cubic perovskite thallium manganese chloride, Fe-on-Mn substitution (FeMn), substitution level 1/6
functional: r²SCAN
net μ$_{spin}$ per cell: 1 μ_B
maximum local spin moment: 4.482 μ_B

calcium hexafluoroplatinate (CaPtF$_6$) in R$\bar{3}$, Sb-on-Pt substitution (SbPt), substitution level 1/4
functional: r2SCAN+D3(BJ)
net μ$_{spin}$ per cell: 1 μ_B
maximum local spin moment: 0.240 μ_B

MgBaAsH in P3m1, Ge-on-As substitution (GeAs), substitution level 1/9
functional: TASK
net μ$_{spin}$ per cell: 0.995 μ_B
maximum local spin moment: 0.334 μ_B

ordered In$_{0.625}$Ga$_{0.375}$As in P3m1, neutral missing As atom (VAs) (next to 4 In), 32-atom supercell
functional: vdW-DF2
remark: doubtful
net μ$_{spin}$ per cell: 0.073 μ_B
maximum local spin moment: 0.005 μ_B

fergusonite yttrium niobate, Ga-on-Nb substitution (GaNb), substitution level 1/4
functional: TPSS
net μ$_{spin}$ per cell: 2.015 μ_B
maximum local spin moment: 0.580 μ_B

Ga$_4$In$_3$P$_4$As$_3$ in R3m, neutral missing Ga atom (VGa) (next to 1 As and 3 P), 42-atom supercell
functional: PBEsol
remark: doubtful: the moment doesn't fit the electron count, so bands are partly filled on this k-mesh
net μ$_{spin}$ per cell: 0.556 μ_B
maximum local spin moment: 0.102 μ_B

CoFe$_4$Ge$_2$ in R$\bar{3}$m, neutral missing Ge atom (VGe), 28-atom supercell
functional: r²SCAN
remark: doubtful
net μ$_{spin}$ per cell: 45.82 μ_B

Mn3B2O6 in Pnnm, Se substituting for O (site 1 of 2), 1 in 24
functional: MVS
remark: not the ground state
net μ$_{spin}$ per cell: 60 μ_B
maximum local spin moment: 4.611 μ_B

Zn$_2$Hg$_2$S$_3$Se in Pm, neutral missing Zn atom (VZn) (next to 3 S and 1 Se), 32-atom supercell
functional: HSE06
remark: doubtful
net μ$_{spin}$ per cell: 0.249 μ_B
maximum local spin moment: 0.145 μ_B

TlLaNa$_2$I$_6$ in R3, neutral missing Na atom (VNa) (site 2 of 2), 30-atom supercell
functional: LDA
remark: doubtful: the moment doesn't fit the electron count, so bands are partly filled on this k-mesh
net μ$_{spin}$ per cell: 0.548 μ_B
maximum local spin moment: 0.084 μ_B

Li4OsH6 in R-3c, Re substituting for Os, 1 in 4
functional: AM05
net μ$_{spin}$ per cell: 1 μ_B
maximum local spin moment: 0.614 μ_B

MgBaAsF in P4/nmm, Ge-on-As substitution (GeAs), substitution level 1/8
functional: AM05
remark: doubtful
net μ$_{spin}$ per cell: 0.332 μ_B
maximum local spin moment: 0.075 μ_B

InGaAl2P4 in Pmm2, Ru substituting for Ga, 1 in 4
functional: r²SCAN
net μ$_{spin}$ per cell: 1 μ_B
maximum local spin moment: 0.432 μ_B

chalcopyrite AGSe, Ir-on-Ag substitution (IrAg), substitution level 1/8
functional: mTASK
remark: doubtful: the moment doesn't fit the electron count, so bands are partly filled on this k-mesh
net μ$_{spin}$ per cell: 1.334 μ_B
maximum local spin moment: 0.924 μ_B

Sn$_3$Br$_2$I$_4$ in P$\bar{3}$m1, neutral Li interstitial (Li$_\text{i}$), 36-atom supercell
functional: MS1
remark: doubtful
net μ$_{spin}$ per cell: 0.334 μ_B
maximum local spin moment: 0.058 μ_B

Co$_2$La$_2$GeSi in P4mm, As-on-Ge substitution (AsGe), substitution level 1/4
functional: PBEsol
net μ$_{spin}$ per cell: 3.199 μ_B
maximum local spin moment: 0.515 μ_B

Ba2SrCaS4 in P2/m, P substituting for S (next to 3 Ba, 1 Ca and 2 Sr), 1 in 16
functional: r²SCAN
net μ$_{spin}$ per cell: 1 μ_B
maximum local spin moment: 0.638 μ_B

Bi$_3$ScO$_6$ in P2$_1$/c, Pb-on-Bi substitution (PbBi) (6-fold site), substitution level 1/12
functional: r2SCAN+rVV10
net μ$_{spin}$ per cell: 1 μ_B
maximum local spin moment: 0.190 μ_B

ordered In$_{0.75}$Ga$_{0.25}$Sb in P$\bar{4}$m2, Ge-on-Ga substitution (GeGa), substitution level 1/4
functional: PBEsol
remark: doubtful
net μ$_{spin}$ per cell: 0.243 μ_B
maximum local spin moment: 0.031 μ_B

V$_2$MgO$_2$F$_8$, neutral missing vanadium atom (Va$_\text{V}$) in a sheet, 26-atom supercell
functional: SOGGA
net μ$_{spin}$ per cell: 1 μ_B
maximum local spin moment: 0.377 μ_B

Cr$_5$NaSe$_8$ in C2/m, neutral missing Se atom (VSe) (site 1 of 4), 28-atom supercell
functional: PBEsol
remark: doubtful: it relaxed to a cell whose proportions differ from the given one's by over 8%
net μ$_{spin}$ per cell: 31.98 μ_B
maximum local spin moment: 3.206 μ_B

delafossite LaCuO2 in R-3m, V substituting for Cu, 1 in 8
functional: r²SCAN
net μ$_{spin}$ per cell: 2 μ_B

Ruddlesden–Popper Ti$_2$Sr$_3$O$_7$ in I4/mmm, Bi-on-Ti substitution (BiTi), substitution level 1/8
functional: MVS
remark: doubtful: the moment doesn't fit the electron count, so bands are partly filled on this k-mesh
net μ$_{spin}$ per cell: 0.795 μ_B
maximum local spin moment: 0.197 μ_B

Tl$_2$YRbCl$_6$ in R3, neutral missing Cl atom (VCl) (site 2 of 2), 30-atom supercell
functional: WC
remark: doubtful: the run may have ended in a false, metastable or unconverged electronic or spin state
net μ$_{spin}$ per cell: 0.001 μ_B
maximum local spin moment: 0.000 μ_B

ZnO2 in Pa-3, Ir substituting for Zn, 1 in 8
functional: r2SCAN+rVV10
net μ$_{spin}$ per cell: 1 μ_B
maximum local spin moment: 0.087 μ_B

Al$_2$Ga$_6$NP$_7$ in Cm, neutral missing Al atom (VAl) (site 2 of 2), 48-atom supercell
functional: TM
remark: doubtful
net μ$_{spin}$ per cell: 1 μ_B

rock-salt barium oxide in Fm$\bar{3}$m, Ce-on-Ba substitution (CeBa), 25% Ce doping
functional: r2SCAN+SOC
remark: doubtful: the moment doesn't fit the electron count, so bands are partly filled on this k-mesh
net μ$_{spin}$ per cell: 1.388 μ_B
maximum local spin moment: 1.060 μ_B
magnitude of the largest atomic orbital magnetic moment: 0.192 μ_B

Zr$_3$GeO$_8$ in I$\bar{4}$2m, neutral Li interstitial (Li$_\text{i}$), 24-atom supercell
functional: AM05
remark: doubtful: the moment doesn't fit the electron count, so bands are partly filled on this k-mesh
net μ$_{spin}$ per cell: 0.892 μ_B
maximum local spin moment: 0.195 μ_B

Al$_4$GaIn$_2$P$_7$ in Cm, neutral missing In atom (VIn) (site 1 of 2), 28-atom supercell
functional: optB88-vdW
remark: doubtful: the moment doesn't fit the electron count, so bands are partly filled on this k-mesh
net μ$_{spin}$ per cell: 1.238 μ_B
maximum local spin moment: 0.208 μ_B

FeCaSbO$_5$ in C2/c, Mn-on-Fe substitution (MnFe), substitution level 1/4
functional: optB88-vdW
net μ$_{spin}$ per cell: 1 μ_B
maximum local spin moment: 3.850 μ_B

Co$_2$Nb in Fd$\bar{3}$m, Cr-on-Nb substitution (CrNb), substitution level 1/8
functional: HSEsol
remark: doubtful
net μ$_{spin}$ per cell: 38.45 μ_B

In$_5$NP$_4$ in Cm, neutral missing In atom (VIn) (site 2 of 5), 30-atom supercell
functional: r²SCAN
remark: doubtful: the moment doesn't fit the electron count, so bands are partly filled on this k-mesh
net μ$_{spin}$ per cell: 0.778 μ_B
maximum local spin moment: 0.174 μ_B